First-principles data

Formula, System, Functional, Remark, Result
amorphous SiO2 surface with an OH density of 4.1 nm⁻², "reaction MoF6 → MoF5* + F* at a full inhibitor layer of ethanol (bound by EtOH + OH* → C2H5O* + H2O; 3.4 per nm²), less one molecule per cell,, 1.45 nm² slab cell, gas phase at 10 Pa", transition-state theory on HSE06-D3(BJ)//r²SCAN+rVV10, not checked against measurements; one patch of a glass that a learned potential made; the slab has a lower form; with estimated vibrations, log10 of the rate constant of the reaction from the adsorbed state in s⁻¹ (400 °C) 3.2
amorphous Si3N4 with surface densities of 4.3 NH2 and 4.3 NH per nm², "reaction [C4H7O2]* + HfCl4 → Cl* + [C4H7O2]HfCl3 at a full inhibitor layer of butanoic acid (bound by nPrCOOH + NH2* → C4H7O2* + NH3; 4.3 per nm²), 1.16 nm² slab cell, gas phase at 10 Pa", transition-state theory on ωB97M-V//r²SCAN+rVV10, not checked against measurements; a higher saddle may lie on the way; an unconfirmed saddle; its edge-sharing tetrahedra may be unusually reactive; one patch of a glass that a learned potential made; the slab has a lower form; with estimated vibrations, log10 of the rate constant of the reaction from the adsorbed state in s⁻¹ (250 °C) -16.1